Relaxed structures from a DFT study of these cases:
- interstitial O in TiSi2 (Cmcm)
- off-center O on Ti's site in TiSi2 (Cmcm)
- off-center O on Si's site in TiSi2 (Cmcm)

They can include metastable forms and reference structures, such as a clean host or a free molecule. Learned potentials proposed many of the starting structures, and made any amorphous part.

A periodic cell (OSi144Ti72), relaxed in r2SCAN:
217
Lattice="-10.5825 0 -10.6963 10.5825 0 -10.6963 10.5825 -13.5139 0" pbc="T T T"
Si 7.053 -10.134 -20.49
Ti 7.053 -12.119 -18.716
Ti 10.584 -12.121 -18.717
Si 5.288 -10.13 -18.714
Si 8.819 -10.131 -18.714
Si 3.526 -7.545 -18.718
Si 7.054 -7.544 -18.716
Ti 1.763 -5.366 -18.721
Ti 5.289 -5.366 -18.719
Si 3.522 -3.383 -18.723
Si -1.764 -0.788 -18.716
Si 1.762 -0.79 -18.719
Si 8.819 -12.724 -16.936
Si 12.347 -12.728 -16.936
Si 7.053 -10.138 -16.936
Si 10.584 -10.139 -16.936
Ti 5.291 -8.15 -16.936
Ti 8.819 -8.15 -16.936
Si 3.526 -5.971 -16.936
Si 7.054 -5.967 -16.936
Si 1.759 -3.392 -16.936
Si 5.283 -3.396 -16.936
Ti -0.001 -1.397 -16.936
Ti 3.513 -1.416 -16.936
Ti 3.52 -12.118 -15.155
Ti 7.053 -12.119 -15.156
Ti 10.584 -12.121 -15.155
Ti 14.113 -12.124 -15.159
Si 5.288 -10.13 -15.157
Si 8.819 -10.131 -15.157
Si 12.35 -10.133 -15.157
Si 3.526 -7.545 -15.154
Si 7.054 -7.544 -15.155
Si 10.585 -7.544 -15.156
Ti -1.761 -5.362 -15.151
Ti 1.763 -5.366 -15.151
Ti 5.289 -5.366 -15.153
Ti 8.819 -5.368 -15.154
Si -3.527 -3.373 -15.153
Si 0 -3.377 -15.153
Si 7.054 -3.38 -15.152
Si -5.293 -0.788 -15.157
Si -1.764 -0.788 -15.156
Si 1.762 -0.79 -15.153
Si 0.007 -7.543 -15.141
Si 3.522 -3.383 -15.149
Si 5.281 -0.837 -15.126
Si 5.284 -12.726 -13.376
Si 8.82 -12.725 -13.376
Si 12.349 -12.729 -13.373
Si 3.524 -10.136 -13.376
Si 7.053 -10.134 -13.381
Si 10.586 -10.136 -13.379
Si 14.117 -10.142 -13.371
Ti 12.352 -8.151 -13.376
Ti 1.769 -8.145 -13.364
Ti 5.289 -8.148 -13.377
Ti 8.821 -8.147 -13.38
Si 0.005 -5.964 -13.364
Si 3.528 -5.969 -13.369
Si 7.054 -5.965 -13.374
Si 10.585 -5.966 -13.376
Si -1.763 -3.385 -13.369
Si 1.76 -3.389 -13.368
Si 5.289 -3.389 -13.367
Si 8.821 -3.385 -13.373
Ti -3.528 -1.396 -13.373
Ti 0.001 -1.398 -13.373
Ti 3.519 -1.408 -13.359
Ti 7.055 -1.402 -13.358
Si 15.836 -12.751 -13.339
Si 0.019 -10.128 -13.341
Ti 0.003 -12.115 -11.575
Ti 3.517 -12.119 -11.6
Ti 7.053 -12.113 -11.604
Ti 10.586 -12.115 -11.6
Ti 14.1 -12.119 -11.575
Ti 17.635 -12.113 -11.571
Si -1.761 -10.126 -11.566
Si 1.774 -10.128 -11.576
Si 5.287 -10.128 -11.601
Si 8.822 -10.126 -11.609
Si 12.356 -10.128 -11.599
Si 15.87 -10.128 -11.574
Si -3.531 -7.541 -11.579
Si 0.008 -7.541 -11.577
Si 3.53 -7.545 -11.587
Si 7.052 -7.541 -11.597
Si 10.591 -7.541 -11.599
Si 14.112 -7.545 -11.588
Ti -5.293 -5.364 -11.587
Ti -1.761 -5.361 -11.581
Ti 1.765 -5.363 -11.583
Ti 5.29 -5.364 -11.589
Ti 8.821 -5.361 -11.594
Ti 12.348 -5.363 -11.592
Si -3.528 -3.375 -11.587
Si 0 -3.375 -11.586
Si 3.526 -3.378 -11.584
Si 7.055 -3.375 -11.588
Si 10.583 -3.375 -11.59
Si -8.825 -0.789 -11.591
Si -5.301 -0.808 -11.605
Si -1.759 -0.802 -11.599
Si 1.757 -0.789 -11.584
Si 5.282 -0.808 -11.571
Si 8.823 -0.802 -11.576
Si 5.254 -12.751 -9.836
Si 1.766 -12.729 -9.802
Si 8.829 -12.734 -9.84
Si 12.339 -12.728 -9.802
Si 15.867 -12.726 -9.799
Si 19.403 -12.725 -9.799
Si 0.004 -10.136 -9.796
Si 3.535 -10.142 -9.805
Si 7.053 -10.119 -9.832
Si 10.602 -10.128 -9.835
Si 14.107 -10.136 -9.8
Ti 1.77 -8.151 -9.8
Ti -1.762 -8.147 -9.795
Ti 5.293 -8.146 -9.81
Ti 8.83 -8.125 -9.838
Ti 12.352 -8.145 -9.811
Ti 15.872 -8.148 -9.798
Si -3.528 -5.965 -9.801
Si 0.003 -5.966 -9.8
Si 3.53 -5.97 -9.804
Si 7.057 -5.957 -9.817
Si 10.587 -5.964 -9.812
Si 14.11 -5.969 -9.806
Si -5.294 -3.389 -9.808
Si -1.762 -3.385 -9.803
Si 1.763 -3.384 -9.803
Si 5.29 -3.385 -9.804
Si 8.819 -3.385 -9.807
Si 12.343 -3.389 -9.807
Ti -7.063 -1.408 -9.816
Ti -3.528 -1.402 -9.817
Ti -0.002 -1.395 -9.801
Ti 3.525 -1.397 -9.8
Ti 7.054 -1.396 -9.802
Ti 10.583 -1.398 -9.802
Ti 7.028 -12.17 -8.188
Si 8.868 -10.067 -8.118
Ti 3.531 -12.124 -8.016
Ti 10.57 -12.11 -8.032
Ti 14.103 -12.118 -8.02
Si 1.768 -10.133 -8.019
Si 5.299 -10.132 -8.035
Si 12.341 -10.125 -8.021
Si 0.002 -7.544 -8.019
Si 3.529 -7.547 -8.022
Si 7.065 -7.519 -8.031
Si 10.59 -7.543 -8.034
Ti -1.764 -5.368 -8.022
Ti 1.766 -5.366 -8.022
Ti 5.294 -5.364 -8.022
Ti 8.821 -5.362 -8.025
Si -3.528 -3.38 -8.024
Si -0.002 -3.381 -8.023
Si 3.527 -3.377 -8.02
Si 7.055 -3.373 -8.023
Si 10.582 -3.377 -8.022
Si -5.302 -0.837 -8.049
Si -1.774 -0.751 -8.005
Si 1.762 -0.789 -8.023
Si 5.289 -0.788 -8.019
Si 5.251 -12.866 -6.24
Si 8.827 -12.71 -6.24
Si 12.334 -12.731 -6.24
Si 15.869 -12.723 -6.24
O 7.469 -11.577 -6.24
Si 3.525 -10.142 -6.24
Si 10.571 -10.149 -6.24
Si 14.105 -10.136 -6.24
Si 7.112 -9.919 -6.24
Ti 1.762 -8.151 -6.24
Ti 5.296 -8.158 -6.24
Ti 8.837 -8.147 -6.24
Ti 12.349 -8.148 -6.24
Si 0 -5.965 -6.24
Si 3.528 -5.968 -6.24
Si 10.586 -5.969 -6.24
Si 7.059 -5.939 -6.24
Si -1.761 -3.386 -6.24
Si 1.762 -3.384 -6.24
Si 5.291 -3.382 -6.24
Si 8.818 -3.384 -6.24
Ti -3.53 -1.412 -6.24
Ti 0.02 -1.42 -6.24
Ti 3.527 -1.394 -6.24
Ti 7.054 -1.395 -6.24
Si 12.341 -10.125 -4.458
Si 3.529 -7.547 -4.457
Ti 1.766 -5.366 -4.457
Ti 5.294 -5.364 -4.457
Si -0.002 -3.381 -4.456
Si 3.527 -3.377 -4.459
Si -1.774 -0.751 -4.474
Si 1.762 -0.789 -4.456
Ti 10.57 -12.11 -4.447
Si 5.299 -10.132 -4.444
Si 8.868 -10.067 -4.361
Si 7.065 -7.519 -4.448
Ti 7.028 -12.17 -4.291
Si 12.339 -12.728 -2.677
Ti 5.293 -8.146 -2.669
Si 3.53 -5.97 -2.675
Si 7.057 -5.957 -2.662
Si 1.763 -3.384 -2.676
Si 5.29 -3.385 -2.675
Ti -0.002 -1.395 -2.678
Ti 3.525 -1.397 -2.68
Si 8.829 -12.734 -2.639
Si 7.053 -10.119 -2.647
Ti 8.83 -8.125 -2.641
Si 3.526 -3.378 -0.895

A periodic cell (OSi143Ti72), relaxed in r2SCAN:
216
Lattice="-10.5825 0 -10.6963 10.5825 0 -10.6963 10.5825 -13.5139 0" pbc="T T T"
Si 1.762 -3.34 -20.485
Ti 7.05 -12.102 -18.719
Ti 10.55 -12.077 -18.719
Si 5.293 -10.126 -18.719
Si 8.815 -10.119 -18.719
Si 3.529 -7.536 -18.719
Si 7.054 -7.538 -18.719
Ti 1.77 -5.389 -18.719
Ti 5.288 -5.359 -18.719
Si 3.499 -3.321 -18.719
Si -1.87 -0.733 -18.719
O -0.167 -0.667 -18.719
Si 12.389 -12.878 -17.003
Si 1.762 -3.34 -16.953
Si 8.766 -12.654 -16.872
Si 7.053 -10.128 -16.928
Si 10.588 -10.136 -16.94
Ti 5.29 -8.146 -16.936
Ti 8.815 -8.142 -16.931
Si 3.527 -5.958 -16.933
Si 7.051 -5.964 -16.935
Si -1.747 -3.371 -16.947
Si 5.281 -3.375 -16.936
Ti 3.538 -1.392 -16.886
Ti 0.002 -1.4 -16.829
Ti 3.529 -12.118 -15.155
Ti 10.599 -12.122 -15.163
Ti 14.101 -12.12 -15.152
Si 1.764 -10.129 -15.153
Si 8.82 -10.128 -15.15
Si 12.347 -10.136 -15.163
Si 0.001 -7.546 -15.153
Si 3.526 -7.539 -15.153
Si 7.053 -7.542 -15.152
Si 10.583 -7.548 -15.153
Ti 8.817 -5.363 -15.155
Si -3.521 -3.378 -15.155
Si 3.525 -3.373 -15.154
Si 7.052 -3.373 -15.156
Si -5.289 -0.785 -15.151
Si 5.291 -0.802 -15.152
Ti 7.038 -12.111 -15.132
Si 5.287 -10.124 -15.149
Ti -1.765 -5.375 -15.15
Ti 1.764 -5.372 -15.147
Ti 5.291 -5.366 -15.149
Si 0.004 -3.383 -15.149
Si -1.775 -0.789 -15.134
Si 1.778 -0.776 -15.135
Si 5.282 -12.733 -13.36
Si 8.824 -12.725 -13.361
Si 12.346 -12.722 -13.356
Si 15.865 -12.733 -13.381
Si 3.525 -10.141 -13.365
Si 7.053 -10.135 -13.363
Si 10.585 -10.146 -13.378
Si 14.107 -10.141 -13.376
Ti 1.764 -8.153 -13.371
Ti 8.818 -8.15 -13.369
Ti 12.346 -8.153 -13.37
Ti 5.29 -8.147 -13.369
Si 0.001 -5.971 -13.368
Si 3.527 -5.97 -13.366
Si 7.055 -5.969 -13.369
Si 10.583 -5.971 -13.373
Si -1.763 -3.385 -13.369
Si 1.767 -3.387 -13.365
Si 5.292 -3.386 -13.367
Si 8.819 -3.385 -13.372
Ti -3.529 -1.396 -13.363
Ti 0.005 -1.395 -13.36
Ti 3.53 -1.398 -13.359
Ti 7.054 -1.396 -13.378
Ti 0.016 -12.122 -11.578
Ti 3.519 -12.12 -11.588
Ti 7.054 -12.12 -11.587
Ti 10.584 -12.12 -11.583
Ti 14.111 -12.118 -11.586
Ti 17.62 -12.111 -11.609
Si -1.762 -10.128 -11.591
Si 1.765 -10.136 -11.578
Si 5.287 -10.132 -11.584
Si 8.82 -10.131 -11.587
Si 12.347 -10.129 -11.588
Si 15.87 -10.124 -11.592
Si 3.527 -7.551 -11.588
Si -3.53 -7.542 -11.589
Si 0 -7.548 -11.588
Si 7.054 -7.547 -11.588
Si 10.583 -7.546 -11.588
Si 14.109 -7.539 -11.588
Ti -5.291 -5.366 -11.591
Ti -1.766 -5.363 -11.586
Ti 1.765 -5.365 -11.583
Ti 5.293 -5.366 -11.585
Ti 8.817 -5.375 -11.591
Ti 12.347 -5.372 -11.594
Si -7.058 -3.373 -11.587
Si -3.53 -3.373 -11.585
Si 0 -3.376 -11.588
Si 3.529 -3.376 -11.585
Si 7.062 -3.378 -11.586
Si 10.587 -3.383 -11.592
Si -8.805 -0.776 -11.606
Si -5.292 -0.802 -11.589
Si -1.768 -0.788 -11.578
Si 1.767 -0.785 -11.577
Si 5.293 -0.785 -11.589
Si 8.808 -0.789 -11.607
Si 19.348 -12.654 -9.868
Ti -7.045 -1.392 -9.855
Ti 10.584 -1.4 -9.912
Si 5.287 -12.731 -9.808
Si 8.816 -12.725 -9.801
Si 12.348 -12.724 -9.8
Si 15.874 -12.725 -9.807
Si 3.518 -10.151 -9.8
Si 0.005 -10.136 -9.801
Si 7.052 -10.142 -9.803
Si 10.582 -10.14 -9.805
Si 14.111 -10.137 -9.806
Si 17.635 -10.128 -9.813
Ti 5.289 -8.152 -9.805
Ti 8.818 -8.155 -9.805
Ti 12.348 -8.154 -9.804
Ti -1.768 -8.142 -9.81
Ti 1.765 -8.139 -9.807
Ti 15.873 -8.146 -9.805
Si -3.532 -5.964 -9.805
Si -0.001 -5.972 -9.804
Si 3.528 -5.975 -9.804
Si 7.056 -5.972 -9.805
Si 10.586 -5.968 -9.805
Si 14.11 -5.958 -9.808
Si -5.302 -3.375 -9.805
Si -1.768 -3.381 -9.803
Si 1.765 -3.383 -9.803
Si 5.296 -3.387 -9.803
Si 8.835 -3.371 -9.794
Ti -3.539 -1.393 -9.795
Ti -0.001 -1.395 -9.805
Ti 3.536 -1.395 -9.801
Ti 7.065 -1.397 -9.811
Si 1.807 -12.878 -9.738
Ti 3.524 -12.116 -8.022
Ti 7.045 -12.123 -8.022
Ti 10.582 -12.121 -8.022
Ti 14.115 -12.119 -8.022
Si 1.758 -10.143 -8.022
Si 5.286 -10.134 -8.022
Si 8.817 -10.133 -8.022
Si 12.348 -10.129 -8.022
Si 0 -7.552 -8.022
Si 3.527 -7.554 -8.022
Si 7.053 -7.552 -8.022
Si 10.584 -7.549 -8.022
Ti -1.766 -5.363 -8.022
Ti 1.764 -5.364 -8.022
Ti 5.29 -5.369 -8.022
Ti 8.815 -5.389 -8.022
Si 10.605 -3.453 -8.022
Si -3.534 -3.375 -8.022
Si -0.002 -3.375 -8.022
Si 3.531 -3.377 -8.022
Si 7.062 -3.394 -8.022
Si -5.359 -0.789 -8.022
Si -1.771 -0.787 -8.022
Si 1.767 -0.789 -8.022
Si 5.3 -0.784 -8.022
Si 5.287 -12.731 -6.236
Si 8.816 -12.725 -6.244
Si 12.348 -12.724 -6.245
Si 15.874 -12.725 -6.237
Si 3.518 -10.151 -6.244
Si 7.052 -10.142 -6.242
Si 10.582 -10.14 -6.24
Si 14.111 -10.137 -6.239
Ti 5.289 -8.152 -6.239
Ti 8.818 -8.155 -6.24
Ti 12.348 -8.154 -6.24
Ti 1.765 -8.139 -6.237
Si -0.001 -5.972 -6.24
Si 3.528 -5.975 -6.24
Si 7.056 -5.972 -6.239
Si 10.586 -5.968 -6.239
Si -1.768 -3.381 -6.241
Si 1.765 -3.383 -6.241
Si 5.296 -3.387 -6.242
Ti -3.539 -1.393 -6.249
Ti -0.001 -1.395 -6.24
Ti 3.536 -1.395 -6.244
Ti 7.065 -1.397 -6.234
Ti 7.054 -12.12 -4.457
Ti 10.584 -12.12 -4.461
Si 5.287 -10.132 -4.46
Si 8.82 -10.131 -4.457
Si 3.527 -7.551 -4.457
Si 7.054 -7.547 -4.457
Ti 1.765 -5.365 -4.461
Ti 5.293 -5.366 -4.46
Si 0 -3.376 -4.456
Si 3.529 -3.376 -4.459
Si -1.768 -0.788 -4.466
Si 1.767 -0.785 -4.467
Si 8.824 -12.725 -2.684
Si 12.346 -12.722 -2.688
Si 7.053 -10.135 -2.681
Si 10.585 -10.146 -2.666
Ti 8.818 -8.15 -2.676
Ti 5.29 -8.147 -2.675
Si 3.527 -5.97 -2.678
Si 7.055 -5.969 -2.675
Si 1.767 -3.387 -2.679
Si 5.292 -3.386 -2.677
Ti 0.005 -1.395 -2.684
Ti 3.53 -1.398 -2.686
